wurtzite aluminum nitride, Ca–H complex (Ca(Al)–H(i)), charge -1, spin 1/2, about Cs symmetry, nucleus: N with 4 Al at 1.88 to 1.92 Å, 2.16 Å from the atom with the most spin
functional: r²SCAN on HSE06 geometries
remark: this charge is never the stable one; in a test radical the isotropic part was over 25% off the all-electron value
isotropic ¹⁴N hyperfine coupling a: 10.9 MHz
axial ¹⁴N hyperfine coupling b (A∥ = a + 2b): 2.80 MHz